We ran r2SCAN+U on the neutral Sr vacancy in K2NiF4-type Sr2VO4 (Sr-rich limit) and found that its change in total magnetic moment is 2 Bohr magnetons.

When a neutral Mg vacancy in MgZn3S4 (space group Pm) (Mg-rich) is calculated with r2SCAN, the change in total magnetic moment is 0.0 Bohr magnetons.